Computed values

copper(I) oxide in Pn3̄m, Mn interstitial (Mnᵢ) by DFT-r2SCAN → Bader charge of the Mn atom (defect charge +2) 1.33 e
(101̄4)-oriented MnCl₂ surface, top Mn atom (originally bonded to 5 Cl) carrying 1 PF3, 1.58 nm² cell by r2SCAN+rVV10 → Bader charge of the Mn atom 1.40 e, total Bader charge of the ligands 0.03 e, outward displacement of the Mn atom 0.11 Å, length of the Mn atom's shortest bond to the surface 2.44 Å, number of the Mn atom's remaining bonds to the surface 5